Calculated properties

## orthorhombic Ir4LiMgSn4 in Pmm2, +0.75% biaxial strain in the (001) plane
r²SCAN results
density of electronic states g(E) within roughly 0.2 eV on either side of the Fermi level: 0.405 states/eV per atom
average in-plane stress (tensile positive): 1.350 GPa

## cubic CoCu4Nb in F-43m, +3% biaxial strain in the (001) plane, other dimensions held
r²SCAN results
calculated band-gap energy: 0.0 eV